Q: What does HSE06+D3(BJ) give for VNCl4 (P-1, #2)?
A: The theoretical width of the largest electronic gap close to E_F is 2.662 eV and the theoretical HOMO-LUMO energy gap ΔE_HL is 2.662 eV.

Task: estimate the r2SCAN+rVV10 result for Zr3B4 (Immm, #71).
Answer: density of electronic states g(E) within roughly 0.2 eV on either side of the Fermi level 0.434 states/eV per atom

Task: estimate the MACE-MPA-0 (machine-learned potential) result for the (100) surface of NaNpCO5 (Pmn21) (4.9 Å film).
Answer: γ_surf 0.67 J m-2

Task: estimate the optB88-vdW result for Sb_Co in Heusler TaCo2Al (1 out of 16) (remark: doubtful: it includes the strain energy of another functional's geometry).
Answer: energy of substitution 4.16 eV

Q: What does rVV10 give for Hf2PSe2 (R-3m, #166)?
A: The density of electronic states g(E) within roughly 0.2 eV on either side of the Fermi level is 0.309 states/eV per atom, the isotropic shear modulus μ (Hill approximation) is 30.51 GPa, the Young's modulus E in the Hill approximation is 76.34 GPa, the c11 is 143.7 GPa, the c12 is 36.50 GPa and the c13 is 20.01 GPa.

Task: estimate the PET-OMat-S (machine-learned potential) result for Ta4GeSi (P4/mcc, #124).
Answer: K_0 204 GPa

Task: estimate the r²SCAN result for MgAl2Se2Te2 (C2).
Answer: isotropic shear modulus μ (Hill approximation) 19.03 GPa, Young's modulus E in the Hill approximation 48.24 GPa, ν (Hill average) 0.267, longitudinal wave velocity of the polycrystalline aggregate 3.872 km s⁻¹, speed of sound (shear waves, polycrystal) 2.182 km s⁻¹ and θ_D from elastic constants 234.8 K

Task: estimate the r²SCAN result for NaRhSe2 (R-3m, #166).
Answer: directional harmonic mean hole mass ⟨1/m_h*⟩⁻¹ 1.605 m_e

Task: estimate the r²SCAN result for a (11-20)-oriented Zr4SnPN2 surface (P-6m2, #187) (5.0 Å thick film).
Answer: density of electronic states g(E) within roughly 0.2 eV on either side of the Fermi level 0.504 states/eV per atom

Task: estimate the AM05 result for NbVMn2 (P4/mmm, #123).
Answer: density of electronic states g(E) within roughly 0.4 eV on either side of the Fermi level 0.587 states/eV per atom

Task: estimate the HSE06 result for Ge_As in Ag2ZnAsS4 (I-4, #82) (1 out of 4) (remark: doubtful: the cells may differ in a second way, such as a distortion that only some of them made, so their differences needn't come from the stated change).
Answer: density of electronic states g(E) within roughly 0.4 eV on either side of the Fermi level 0.140 states/eV per atom

Task: estimate the TASK result for β-Tm2Si2O7 (remark: not the ground state).
Answer: magnetic moment per atom 0.36 μB per atom